Task: estimate the CCSD(T) embedded in RPA+ result for diffusion of interstitial W in BAs (zinc-blende, charge state 0) (remark: In r2SCAN the search met a form with two or more host atoms on other elements' sites, 2.8 eV under the path's top; r2SCAN's value in the smaller cell, where this and the later corrections are taken, differs from the larger cell's by 0.29 eV; The region's orbitals weren't clearly set apart from the rest in both structures, so the two regions may not be alike; The program warned of embedding_orbital_count_uncertain; this method missed its lab check).
Answer: 3D migration barrier 3.43 eV

Task: estimate the r2SCAN result for a neutral O vacancy in HfTiO4 (I41/a) (O-rich).
Answer: formation energy before geometry optimization 6.26 eV and change in total magnetic moment 0.0 μ_B

Task: estimate the r2SCAN result for the (110) surface of L12 ZrRh3 (Pm-3m) (ending in half a plane of Rh over ZrRh).
Answer: work function Φ 4.19 eV

Q: What does r²SCAN+rVV10 give for Bi<sub>3</sub>TeSe<sub>6</sub> (P2<sub>1</sub>/m, monoclinic)?
A: The computed bandgap in the monolayer limit is 0.00 eV.

Task: estimate the HSE06 result for a substitutional Al impurity at the Ti site neighboring a substitutional Nb impurity at the Ti site in anatase TiO<sub>2</sub> (I4<sub>1</sub>/amd, tetragonal) (remark: the host may rearrange around Al_Ti–Nb_Ti(+2); shallow levels aren't counted).
Answer: most positive stable charge state 2 e

Task: estimate the r2SCAN result for Al<sub>2</sub>Fe<sub>8</sub>Si(112) surface (C2/m, monoclinic) (top layer Al2Fe8Si, then Al2Fe8Si).
Answer: surface energy γ 2.13 J m-2

Q: What does HSE06 give for KClO<sub>3</sub>(100) surface (Pnma, orthorhombic) (top layer 2 O, then K, from the bulk band edges)?
A: The ionization potential is 7.61 eV.

Q: What does r2SCAN give for Mn<sub>3</sub>Ti<sub>3</sub>SiAs<sub>2</sub>(11-21) surface (P-62m, hexagonal) (top layer 2 As, then 2 Ti and, on the other side, top layer MnSi, then Ti)?
A: The mean surface energy γ is 1.48 J m-2 and the average of the principal surface stresses (mean of both faces, tension positive) is 1.0 N/m.